Calculated properties

Task: estimate the PBE+D3(BJ) result for the neutral As vacancy (V_As) in As₂Si₃O₉ (P6₃/m, no. 176) (vs. pure elements, 28 atoms/cell) (remark: doubtful).
Answer: defect formation energy 8.08 eV

Task: estimate the TPSS result for the neutral N vacancy (V_N) in epsilon-TaN (P6̄2m, no. 189) (36-atom simulation cell, Ta-rich chemical potentials) (remark: doubtful: it includes the strain energy of another functional's geometry).
Answer: defect formation energy 1.06 eV

Q: What does SCC-DFTB+LJ (tight binding) give for a neutral C interstitial (Cᵢ) in C (R3̄m, no. 166) (vs. pure elements, 36 atoms/cell) (remark: doubtful: it includes the strain energy of another functional's geometry)?
A: The defect formation energy is 8.08 eV.

Task: estimate the vdW-DF-C09 result for neutral antisite Ni on the Al sublattice (Ni_Al) in NiCuAl (P3m1, no. 156) (vs. pure elements, 27 atoms/cell) (remark: doubtful: it includes the strain energy of another functional's geometry).
Answer: defect formation energy -0.58 eV

Q: What does optB88-vdW give for a neutral H interstitial (Hᵢ) in W₂B (I4/mcm, no. 140) (24-atom simulation cell, W-rich chemical potentials) (remark: doubtful: it includes the strain energy of another functional's geometry)?
A: The defect formation energy is 0.87 eV.

Task: estimate the DFT-PBEsol result for the neutral N vacancy (V_N) in ScN (I4/mmm, no. 139) (32-atom supercell at +1.6% equibiaxial strain parallel to (001), N-rich growth conditions).
Answer: defect formation energy 3.55 eV

Q: What does PET-MAD-S 1.6 (machine-learned potential) give for the neutral Ti vacancy (V_Ti) in C54-TiSi₂ (36-atom simulation cell, Si-rich chemical potentials)?
A: The defect formation energy is 2.47 eV.

Q: What does DFT-PBEsol give for a neutral Ti interstitial (Tiᵢ) in ZrTi₃O₈ (P2, no. 3) (vs. pure elements, 24 atoms/cell) (remark: doubtful)?
A: The defect formation energy is -0.06 eV.

Task: estimate the DFT-r2SCAN result for neutral antisite Sn on the Si sublattice (Sn_Si) (site 2 of 2) in SnGeSi₂O₈ (Cmm2, no. 35) (vs. pure elements, 24 atoms/cell) (remark: doubtful: it includes the strain energy of another functional's geometry).
Answer: defect formation energy 3.23 eV

Q: What does DFT-PBE give for a neutral Si-on-Ge antisite in GeSi2N4 (P21/m) (28-atom cell, from the pure elements)?
A: The defect formation energy is -2.44 eV.

Q: What does DFT-PBEsol give for the neutral Zr vacancy (V_Zr) (4-fold site) in HfZr₃O₈ (P4̄2m, no. 111) (vs. pure elements, 24 atoms/cell)?
A: The defect formation energy is 16.50 eV.

Q: What does r2SCAN+rVV10 give for a neutral B interstitial (Bᵢ) in yuanjiangite (AuSn) (32-atom simulation cell, Au-rich chemical potentials) (remark: doubtful: it includes the strain energy of another functional's geometry)?
A: The defect formation energy is 2.52 eV.

Task: estimate the WC result for the neutral Al vacancy (V_Al) in In₃AlP₃As (R3m, no. 160) (vs. pure elements, 32 atoms/cell) (remark: doubtful: it includes the strain energy of another functional's geometry).
Answer: defect formation energy 4.82 eV

Task: estimate the PBE+D3(BJ) result for the neutral Al vacancy (V_Al) (site 2 of 4) in Al₄Se₃S (P3m1, no. 156) (vs. pure elements, 32 atoms/cell).
Answer: defect formation energy 2.49 eV

Q: What does DFT-PBEsol give for a neutral S vacancy in Y2ZnS4 (Fd-3m) (28-atom cell, from the pure elements)?
A: The defect formation energy is 3.94 eV.

Q: What does DFT-PBE give for the neutral C vacancy (Vac_C) (4-fold site) in SbVC₂ (R3m, no. 160) (vs. pure elements, 28 atoms/cell)?
A: The defect formation energy is -0.53 eV.